{"compound": "Si vacancy on Si-terminated fluorite NiSi2(111)", "system": "most stable termination, unreconstructed", "method": "r²SCAN + transition-state theory with r²SCAN vibrations", "remark": "this method missed its lab check on pure metals' adatoms; which defect holds an off-stoichiometry is unsure; this ideal face wouldn't be stable in equilibrium", "log10 of the surface mass-transport diffusivity δD in cm³/s at 100 °C (stoichiometric crystal)": -36.2, "log10 of the surface mass-transport diffusivity δD in cm³/s at 300 °C (stoichiometric crystal)": -26.7, "log10 of the surface mass-transport diffusivity δD in cm³/s at 400 °C (stoichiometric crystal)": -24.1}